Within DFT-r2SCAN, Zr at the Σ11 symmetric tilt grain boundary of bcc Mo with boundary plane (332) and tilt axis [1-10] (A = 0.93 nm² per solute) (remark: this method missed its lab check) is found to have a min E_seg vs. substitutional solute in bulk Mo (E_seg < 0: segregation favored) of -0.81 eV.